First-principles data

Compound, System, Functional, Remark, Result
"TiN (100), bare", "HfCl4 adsorbed on a full inhibitor layer of butanal (bound by butanal → C4H7O* + ½ H2; 5.6 per nm²), less one molecule per cell,, surface cell area 1.78 nm²", r2SCAN+rVV10, not checked against measurements; it binds more strongly between the inhibitors, E_ads of the molecule (negative = bound) -0.44 eV
amorphous SiO₂ with an OH coverage of 4.1 nm⁻², "etch step (*O)3Si(OH) + HF(g) + MeOH(g) → (*O)3SiF + CH3OH(g) + H2O(g) (HF replacing OH, with MeOH as the proton's relay), four-coordinate silicon site, initial bond distances to oxygen 1.59, 1.61, 1.64 and 1.65 Å, 1.45 nm² cell", ωB97M-V//r2SCAN+rVV10 with a CCSD(T) cluster correction, "r2SCAN+rVV10 missed its lab check on barriers; a better way to the gas may need less; one patch of a glass that a learned potential made; one site of one small amorphous model; the surface is metastable, as it has a lower form", "overall barrier height with desorption, max(E_j − E_i) for state j after state i 1.17 eV"
anatase cell of 8 TiO₂ units in which scandium replaces 1 of the titanium atoms and fluorine replaces 1 of the oxygen atoms, "lowest arrangement found, stress-free, space group Cmm2, the ideal anatase cell's axes a ≤ b", PBEsol on r2SCAN+rVV10 geometries, this method missed its lab check, high-frequency dielectric constant along a 5.91; ε^∞_bb 6.37; ε^∞_cc 5.77
α-PbO₂-type TiO₂ with 2 Al substituted for Ti and 1 O vacancy per 8 formula units, "single SQS, zero stress, space group P1", HSE06 on r2SCAN+rVV10 geometries, not checked against measurements; the α-PbO2-type cell's phonons weren't tested, calculated band gap E_g 4.2 eV
clean Cu(111) surface, "surface Cu atom (bonded to 9 Cu, and to Cl of the adsorbate; level with the adsorbate-free surface's top heavy atom; one of 10 alike) beside reacted SnCl4 (split into Cl2Sn (on Cu) and 2 × Cl (on Cu)), adsorbate coverage of 1.14 per nm²", r2SCAN+rVV10, other products may be lower, shortest Cu–Cu bond 2.48 angstrom; Cu-Cu bond length (max) 2.57 angstrom; copper–chlorine bond distance to the adsorbate 2.36 angstrom
diamond (carbon), "N_{C}-Hᵢ, charge +1, spin 1/2, about C3v symmetry, nucleus: C with 4 C at 1.48 to 1.55 Å, 1.48 Å from the atom with the most spin, mean of 3 alike", PBEsol on HSE06 geometries, -, ¹³C Fermi contact term a -13.3 MHz; ¹³C anisotropic hyperfine parameter b (A∥ = a + 2b) 2.55 MHz; N↑ − N↓ in the atom's Voronoi cell 0.012 electrons
combined attack of HF and H₃O⁺ on a Sc(OH)F(H₂O)-OSc(OH)₂(H₂O) cluster representing Sc₂O₃ with Sc–O bond rupture in aqueous medium, "3 more waters included explicitly, 1 mol dm⁻³ etchant with its components already associated, metal first takes up the new ligand", r2SCAN-D4/SMD//B3LYP-D4, "this method missed its lab check; the change with temperature is unreliable; the metal has fewer neighbors than in many solids, so may react far more easily than its film; the metal may hold too few waters; ωB97M-V's barriers on metals are below measured ones; forms with a further bridge, which can be much lower, were left out", log10 of the Eyring rate constant per bond (s⁻¹) at 80 °C and 1 M preassociated etchant 6.1
monoclinic hafnium(IV) oxide, "V_{O}, charge +1, spin 1/2, on the O site with 3 Hf at a mean 2.08 Å, about C1 symmetry, nucleus: Hf with 7 O at 2.04 to 2.24 Å, 6.25 Å from the atom with the most spin", PBEsol on HSE06 geometries, "hardly checked against measurements for such a metal; the orbital term is left out, and may be large; the isotropic part lacks core polarization", ¹⁷⁷Hf isotropic hyperfine parameter a_iso 13.5 MHz; dipolar ¹⁷⁷Hf hyperfine coupling constant T (A∥ = a_iso + 2T) 0.53 MHz